Simulation summary

At the r²SCAN level, yttrium pentaphosphide (#11) (under uniaxial strain of +1% in the [100] direction) shows a strain energy E_s of 0.576 meV per atom and a tension-positive uniaxial stress of 0.967 GPa.
According to GGA-PBEsol, AsO₈VY₂ (#82) has a lowest photon energy hν with α ≥ 10 μm⁻¹ of 3.204 eV, a reflectance (589 nm) of 16.85 %, a refractive index at 589 nm of 2.393, a 589 nm extinction coefficient of 0.000, a refractive index at 193 nm of 2.500 and a 193 nm extinction coefficient of 0.857.
At the r²SCAN level, Ag₅Ba (#191) shows a density of states within about 0.2 eV of the Fermi energy of 0.501 states/eV per atom.
At the GGA-PBEsol level, AuPb (#194) shows an elastic stiffness c13 of 58.94 GPa, an elastic stiffness c33 of 131.2 GPa, an elastic stiffness c44 of 25.68 GPa, a Poisson's ratio (Hill) of 0.390, a polycrystalline longitudinal sound velocity of 2.681 km/s and a polycrystalline transverse sound velocity of 1.137 km/s.